Relaxed structures from a DFT study of the aqueous oxidation of the Si-Ge bond of SiH3-GeH3 (a cluster model of SiGe) by H2O2 with HF; 3 further explicit waters, its parts already together

They can include metastable forms and fragments. Learned potentials proposed many of the starting structures.

The reactants' complex (1 F, 1 Ge, 15 H, 5 O and 1 Si atoms, singlet), relaxed in B3LYP-D4 in a continuum of water:
23
pbc="F F F"
Si -0.318 0.705 2.396
Ge -2.194 0.646 0.917
O 2.103 2.155 -1.449
O 0.794 2.233 -0.846
F 2.985 -0.15 -0.362
O 1.209 -1.536 -1.118
O -0.167 -2.863 0.799
O -0.439 0.28 -2.336
H 0.915 0.232 1.723
H -0.098 2.091 2.884
H -0.579 -0.169 3.57
H -3.503 0.842 1.71
H -2.108 1.763 -0.142
H -2.286 -0.707 0.18
H -1.043 -2.454 0.893
H 0.271 1.591 -1.389
H 2.497 1.361 -1.012
H 2.192 -0.786 -0.67
H 0.56 -0.939 -1.565
H 0.222 -2.818 1.687
H 0.717 -1.992 -0.384
H -1.393 0.172 -2.186
H -0.335 0.344 -3.299

The products' complex (1 F, 1 Ge, 15 H, 5 O and 1 Si atoms, singlet), relaxed in B3LYP-D4 in a continuum of water:
23
pbc="F F F"
Si 1.488 0.865 -1.725
Ge -0.654 2.629 -0.152
O 0.691 1.4 -0.382
O -0.76 -2.34 -0.958
F -1.172 -0.236 2.766
O 1.411 -2.48 0.682
O 1.021 -0.111 1.857
O -2.519 -0.775 0.452
H 0.57 0.106 -2.613
H 2.05 2.01 -2.487
H 2.582 -0.023 -1.268
H -1.879 2.071 -0.892
H -0.139 3.939 -0.763
H -0.833 2.685 1.366
H 0.948 0.49 1.074
H -0.567 -1.891 -1.796
H -2.086 -0.544 1.304
H 0.661 -2.458 0.032
H 2.216 -2.481 0.142
H 1.225 -1.007 1.46
H -0.185 -0.179 2.376
H -1.397 -1.745 -0.488
H -2.673 0.076 0.013

An intermediate (1 F, 1 Ge, 15 H, 5 O and 1 Si atoms, singlet), relaxed in B3LYP-D4 in a continuum of water:
23
pbc="F F F"
Si 1.275 -1.17 -0.389
Ge 3.681 -0.727 -0.975
O -0.954 -1.587 1.27
O -0.615 -1.494 -0.142
F -1.336 2.244 -1.492
O -2.316 0.081 -1.321
O -0.46 2.396 1.02
O -1.893 0.657 2.05
H 1.581 -2.468 0.272
H 0.83 -1.105 -1.814
H 1.194 0.023 0.499
H 4.387 -1.772 -1.908
H 3.974 0.62 -1.726
H 4.681 -0.645 0.231
H -2.804 0.78 1.729
H -1.56 -2.349 1.301
H -1.782 1.289 -1.421
H -3.117 0.122 -0.775
H -1.67 -0.534 -0.834
H 0.455 2.066 1.034
H -0.711 2.424 0.063
H -1.273 1.415 1.6
H -1.568 -0.265 1.727
